Calculated properties

| Formula | Symmetry | System | Functional | Result |
|---|---|---|---|---|
| Zr2CdC | P63/mmc | (0001) surface | r2SCAN+rVV10 | surface energy 1.59 J/m2 |
| tetragonal PbRh2Th2 | No. 127 | - | r²SCAN | density 12.50 g/cm³; energy above competing phases -29 meV/atom; cohesive energy 5.99 eV/atom; states at Fermi level 0.62 per eV per atom |
| tetragonal Li2P5Rh3Ru3 | No. 119 | - | a learned potential, on a structure that the potential relaxed and DFT didn't | volume by a learned potential, on a structure that it relaxed and DFT didn't 14.26 Å³ per atom; formation energy by a learned potential, on a structure that it relaxed and DFT didn't -0.671 eV per atom; energy above rivals by a learned potential, on a structure that it relaxed and DFT didn't 37 meV per atom |
| orthorhombic AlCuTe4Zn2 | No. 62 | - | r2SCAN+rVV10 | computed band gap 1.65 eV |
| delafossite copper indium oxide (01-12) | - | - | the study of adsorption in HSE06+D4 (starting from r2SCAN's structures) | adsorption energy of CO by HSE06+D4 -0.38 eV |
| cubic caesium hexafluoronickelate(IV) | No. 225 | - | r²SCAN | electronic permittivity by r2SCAN 2.26 |
| rhombohedral Ga2N4ZnZr | No. 160 | - | HSE | net moment 0.00 μB/atom |
| tetragonal BCsN2Rb2 (112) | No. 136 | - | r2SCAN+rVV10 | surface energy 0.42 J/m2 |
| Cu6GaAl | P4/mmm | - | r²SCAN | density 8.21 g/cm³; energy above competing phases 9 meV/atom; cohesive energy 3.87 eV/atom; states at Fermi level 0.30 per eV per atom |
| tetragonal Be9H4O7 | No. 119 | - | r2SCAN+rVV10 | density 2.26 g/cm³; energy above competing phases 54 meV/atom; cohesive energy 5.30 eV/atom |
| cubic Hf3Mo | No. 225 | - | r2SCAN+rVV10 | net moment 0.00 μB/atom |
| tetragonal BaNiS2 (112) | No. 129 | no spin | GGA-PBE | surface energy 0.36 J/m2 |
| tetragonal La2O4Zn | No. 139 | - | HSE | computed least direct gap 2.98 eV |
| defect chalcopyrite ZnGa2Se4 | I-4 | (100) surface | band alignment in G0W0 (on r2SCAN's bands) | ionisation energy by G0W0 at the most stable face 7.57 eV; electron affinity by G0W0 4.62 eV |
| CaPtF6 | R-3 | - | r²SCAN | net moment 0.00 μB/atom |
| Lu3O3SCl | R-3m | gap: HSE06, wavelength: 589, thickness: 500 | r2SCAN+rVV10 with independent particles and HSE06's gap, at 589 nm | refractive index at 589 nm, if that lies below the direct gap 2.13; birefringence at 589 nm, if that lies below the direct gap 0.016 |